Al₂AgCuSc₄ (P4/mmm) by DFT (LDA) → calculated density 4.641 g/cm^3, mean nearest-neighbour distance 2.848 Å, average distance d_avg from Cu to the 8 nearest atoms 2.830 Å, average distance d_avg from Ag to the 8 nearest atoms 2.902 Å
SnTiHf₂S₈ (Cm), sheet, 2 layers thick by PBE+D3(BJ) → mean nearest-neighbour distance 2.491 Å, thickness between the outermost atoms 8.803 Å, average interlayer distance d 5.762 Å
GeCO₄ (P1) by MACE-MPA-0 (machine-learned potential) → bulk modulus K 49 GPa
wurtzite InN (P63mc) by MACE-MPA-0+D3(BJ) (machine-learned potential) → ω_max(Γ) of the simulation cell 564.8 cm-1
SiGe (Pmma), (001) surface, 5.5 Å film, hydrogen-capped by HSEsol → E_vac − E_CBM 3.1 eV
Si₂CGe (Pmn2₁), Al_Si (3-fold site), 25% Al-doped by DFT-PBEsol → a-axis lattice constant 3.234 Å, b 7.212 Å, length of lattice vector c 5.187 Å, average of the 3 shortest interatomic distances from the doping site 2.023 Å, change in cell volume per atom 2.288 %
fluorite-type CuAl₂, (110)-oriented surface, thickness t = 12.2 Å by DFT-PBEsol → calculated bandgap 0.0 eV; vs experiment: bulk CuAl2 (CuAl2 type, I4/mcm): band gap = 0 eV (a metal, no gap)
HfBiZn (P4/mmm), (110) surface, 4.6 Å film by DFT-PBE (remark: doubtful: the cells may differ in a second way, such as a distortion that only some of them made, so their differences needn't come from the stated change) → electron work function 4.3 eV